DFT results

1T-HfS2 (space group P-3m1), at 600 K; r2SCAN+rVV10; phonon thermal conductivity: 6.2 W/m-K; phonon thermal conductivity of the isotopically pure crystal: 6.3 W/m-K; κL at 100 nm grain size: 3.9 W/m-K; phonon thermal diffusivity: 3.5 mm²/s; isochoric heat capacity per unit volume: 1.80 MJ/(m³ K); heat-capacity-weighted relative anharmonic linewidth (% of phonon frequency): 6.0
Ca3Cu2O4Br2 (space group I4/mmm), at 300 K; r2SCAN+rVV10; phonon thermal conductivity: 4.0 W/m-K; phonon thermal conductivity of the isotopically pure crystal: 4.1 W/m-K; κL at 100 nm grain size: 3.4 W/m-K; phonon thermal diffusivity: 1.8 mm²/s; isochoric heat capacity per unit volume: 2.29 MJ/(m³ K); heat-capacity-weighted relative anharmonic linewidth (% of phonon frequency): 3.2
NiO2 (space group P63mc), at 300 K; r2SCAN+U+rVV10; phonon thermal conductivity: 270 W/m-K; phonon thermal conductivity of the isotopically pure crystal: 330 W/m-K; κL at 100 nm grain size: 95 W/m-K; phonon thermal diffusivity: 98 mm²/s; isochoric heat capacity per unit volume: 2.78 MJ/(m³ K); heat-capacity-weighted relative anharmonic linewidth (% of phonon frequency): 0.17
BaRhAsO6 (space group P312), temperature: 600 K; r²SCAN; lattice thermal conductivity along the a axis: 4.1 W/m-K; κ_lat (b axis): 4.1 W/m-K; lattice thermal conductivity along the c axis: 1.9 W/m-K
HgGa4Sb4Te (space group R3m), temperature: 300 K; r2SCAN+rVV10; lattice thermal conductivity along the a axis: 4.2 W/m-K; κ_lat (b axis): 4.2 W/m-K; lattice thermal conductivity along the c axis: 1.0 W/m-K
Ga2Te2S (space group Cc), temperature: 600 K; r2SCAN+rVV10; lattice thermal conductivity along the a axis: 0.88 W/m-K; κ_lat (b axis): 0.78 W/m-K; lattice thermal conductivity along the c axis: 1.2 W/m-K
Cu2NiMn3O8 (space group R-3m), temperature: 300 K; r2SCAN+U; lattice thermal conductivity along the a axis: 4.8 W/m-K; κ_lat (b axis): 4.8 W/m-K; lattice thermal conductivity along the c axis: 6.3 W/m-K
CeCr(BO3)2 (space group R-3), temperature: 300 K; r2SCAN+U; lattice thermal conductivity along the a axis: 7.6 W/m-K; κ_lat (b axis): 7.6 W/m-K; lattice thermal conductivity along the c axis: 5.2 W/m-K
MgPtF6 (space group R-3), temperature: 300 K; r²SCAN; phonon thermal conductivity: 10 W/m-K; phonon thermal conductivity of the isotopically pure crystal: 10 W/m-K; κL at 100 nm grain size: 7.1 W/m-K; phonon thermal diffusivity: 3.8 mm²/s; isochoric heat capacity per unit volume: 2.71 MJ/(m³ K); heat-capacity-weighted relative anharmonic linewidth (% of phonon frequency): 2.0
γ-PdCl2, temperature: 300 K; r2SCAN+rVV10; phonon thermal conductivity: 4.9 W/m-K; phonon thermal conductivity of the isotopically pure crystal: 5.1 W/m-K; κL at 100 nm grain size: 3.8 W/m-K; phonon thermal diffusivity: 2.8 mm²/s; isochoric heat capacity per unit volume: 1.75 MJ/(m³ K); heat-capacity-weighted relative anharmonic linewidth (% of phonon frequency): 1.3
AcBrClF (space group R3m), temperature: 600 K; r2SCAN+rVV10; lattice thermal conductivity along the a axis: 1.6 W/m-K; κ_lat (b axis): 1.6 W/m-K; lattice thermal conductivity along the c axis: 0.32 W/m-K
TiS (space group P-6m2), temperature: 300 K; r²SCAN (remark: metallic, and in good metals electrons carry most of the heat; the lattice part leaves out scattering by electrons, so may be too high); phonon thermal conductivity: 65 W/m-K; phonon thermal conductivity of the isotopically pure crystal: 79 W/m-K; κL at 100 nm grain size: 36 W/m-K; phonon thermal diffusivity: 27 mm²/s; isochoric heat capacity per unit volume: 2.38 MJ/(m³ K); heat-capacity-weighted relative anharmonic linewidth (% of phonon frequency): 0.21; vs lab value: TiS (α): thermal conductivity 4.81 W/(m K)
Cu3Cr8SnS16 (space group R3m), temperature: 300 K; r²SCAN (remark: metallic, and in good metals electrons carry most of the heat; the lattice part leaves out scattering by electrons, so may be too high); phonon thermal conductivity: 12 W/m-K; phonon thermal conductivity of the isotopically pure crystal: 12 W/m-K; κL at 100 nm grain size: 5.0 W/m-K; phonon thermal diffusivity: 5.6 mm²/s; isochoric heat capacity per unit volume: 2.07 MJ/(m³ K); heat-capacity-weighted relative anharmonic linewidth (% of phonon frequency): 0.88
SrNi2TeO6 (space group R3), at 300 K; r2SCAN+U; lattice thermal conductivity along the a axis: 5.2 W/m-K; κ_lat (b axis): 5.2 W/m-K; lattice thermal conductivity along the c axis: 4.0 W/m-K
Tb3NS3 (space group Pnma), temperature: 300 K; r²SCAN; phonon thermal conductivity: 2.6 W/m-K; phonon thermal conductivity of the isotopically pure crystal: 2.6 W/m-K; κL at 100 nm grain size: 1.9 W/m-K; phonon thermal diffusivity: 1.5 mm²/s; isochoric heat capacity per unit volume: 1.74 MJ/(m³ K); heat-capacity-weighted relative anharmonic linewidth (% of phonon frequency): 1.8
CeHf3O8 (space group P1), temperature: 600 K; r²SCAN; phonon thermal conductivity: 2.9 W/m-K; phonon thermal conductivity of the isotopically pure crystal: 2.9 W/m-K; κL at 100 nm grain size: 2.5 W/m-K; phonon thermal diffusivity: 0.87 mm²/s; isochoric heat capacity per unit volume: 3.27 MJ/(m³ K); heat-capacity-weighted relative anharmonic linewidth (% of phonon frequency): 5.5
Cs3Mo2Br9 (space group P6_3/mmc), temperature: 300 K; r2SCAN+U+rVV10; lattice thermal conductivity along the a axis: 0.41 W/m-K; κ_lat (b axis): 0.41 W/m-K; lattice thermal conductivity along the c axis: 0.43 W/m-K
Sr2Mg2P3 (space group C2/m), at 600 K; r²SCAN; phonon thermal conductivity: 1.7 W/m-K; phonon thermal conductivity of the isotopically pure crystal: 1.7 W/m-K; κL at 100 nm grain size: 1.4 W/m-K; phonon thermal diffusivity: 1.0 mm²/s; isochoric heat capacity per unit volume: 1.68 MJ/(m³ K); heat-capacity-weighted relative anharmonic linewidth (% of phonon frequency): 3.7
SrCa2V2O8 (space group R-3), temperature: 300 K; r²SCAN; phonon thermal conductivity: 1.8 W/m-K; phonon thermal conductivity of the isotopically pure crystal: 1.8 W/m-K; κL at 100 nm grain size: 1.6 W/m-K; phonon thermal diffusivity: 0.73 mm²/s; isochoric heat capacity per unit volume: 2.42 MJ/(m³ K); heat-capacity-weighted relative anharmonic linewidth (% of phonon frequency): 6.2
WFeSi (space group F-43m), temperature: 300 K; r²SCAN; phonon thermal conductivity: 38 W/m-K; phonon thermal conductivity of the isotopically pure crystal: 39 W/m-K; κL at 100 nm grain size: 17 W/m-K; phonon thermal diffusivity: 15 mm²/s; isochoric heat capacity per unit volume: 2.55 MJ/(m³ K); heat-capacity-weighted relative anharmonic linewidth (% of phonon frequency): 0.31
HoOF (space group R-3m), temperature: 300 K; r²SCAN; lattice thermal conductivity along the a axis: 7.5 W/m-K; κ_lat (b axis): 7.5 W/m-K; lattice thermal conductivity along the c axis: 5.1 W/m-K
Y4Te2SeS4 (space group C2/m), at 600 K; r2SCAN+rVV10; lattice thermal conductivity along the a axis: 1.5 W/m-K; κ_lat (b axis): 1.4 W/m-K; lattice thermal conductivity along the c axis: 1.5 W/m-K
AlPSe3S (space group P1), temperature: 600 K; r2SCAN+rVV10; lattice thermal conductivity along the a axis: 1.9 W/m-K; κ_lat (b axis): 1.9 W/m-K; lattice thermal conductivity along the c axis: 2.2 W/m-K
CoMn3O8 (space group P63mc), at 300 K; r2SCAN+U; phonon thermal conductivity: 32 W/m-K; phonon thermal conductivity of the isotopically pure crystal: 32 W/m-K; κL at 100 nm grain size: 15 W/m-K; phonon thermal diffusivity: 11 mm²/s; isochoric heat capacity per unit volume: 2.88 MJ/(m³ K); heat-capacity-weighted relative anharmonic linewidth (% of phonon frequency): 0.48
SrCaB5O9Cl·H2O (space group P1), at 300 K; r²SCAN; lattice thermal conductivity along the a axis: 2.0 W/m-K; κ_lat (b axis): 1.8 W/m-K; lattice thermal conductivity along the c axis: 1.9 W/m-K
YBiOS2 (space group P4/nmm), temperature: 600 K; r2SCAN+rVV10; phonon thermal conductivity: 2.4 W/m-K; phonon thermal conductivity of the isotopically pure crystal: 2.4 W/m-K; κL at 100 nm grain size: 2.2 W/m-K; phonon thermal diffusivity: 1.3 mm²/s; isochoric heat capacity per unit volume: 1.89 MJ/(m³ K); heat-capacity-weighted relative anharmonic linewidth (% of phonon frequency): 6.3
Mg2SiO4 (space group P-3m1), temperature: 300 K; r²SCAN; lattice thermal conductivity along the a axis: 6.4 W/m-K; κ_lat (b axis): 6.4 W/m-K; lattice thermal conductivity along the c axis: 15 W/m-K; vs lab value: Mg2SiO4 (forsterite, Pnma): thermal conductivity 0.034 W/(cm K) (ceramic), thermal conductivity 5.06 W/(m K) (293 K)
NiScGaO4 (space group Imma), temperature: 300 K; r2SCAN+U; lattice thermal conductivity along the a axis: 29 W/m-K; κ_lat (b axis): 30 W/m-K; lattice thermal conductivity along the c axis: 27 W/m-K
RbAsO2 (space group Pbcm), temperature: 300 K; r²SCAN; lattice thermal conductivity along the a axis: 0.77 W/m-K; κ_lat (b axis): 1.4 W/m-K; lattice thermal conductivity along the c axis: 4.8 W/m-K
gamma-MnO2 (space group C2/m), temperature: 300 K; r2SCAN+U; phonon thermal conductivity: 59 W/m-K; phonon thermal conductivity of the isotopically pure crystal: 59 W/m-K; κL at 100 nm grain size: 29 W/m-K; phonon thermal diffusivity: 20 mm²/s; isochoric heat capacity per unit volume: 2.93 MJ/(m³ K); heat-capacity-weighted relative anharmonic linewidth (% of phonon frequency): 0.49; vs lab value: MnO2 (phase not stated): thermal conductivity 7.234 W/(m K) (298 K)
CeHf7O16 (space group P1), temperature: 600 K; r²SCAN; phonon thermal conductivity: 3.3 W/m-K; phonon thermal conductivity of the isotopically pure crystal: 3.3 W/m-K; κL at 100 nm grain size: 2.7 W/m-K; phonon thermal diffusivity: 0.99 mm²/s; isochoric heat capacity per unit volume: 3.35 MJ/(m³ K); heat-capacity-weighted relative anharmonic linewidth (% of phonon frequency): 4.6
BeTe (space group R-3m), at 300 K; r2SCAN+rVV10; lattice thermal conductivity along the a axis: 30 W/m-K; κ_lat (b axis): 30 W/m-K; lattice thermal conductivity along the c axis: 2.2 W/m-K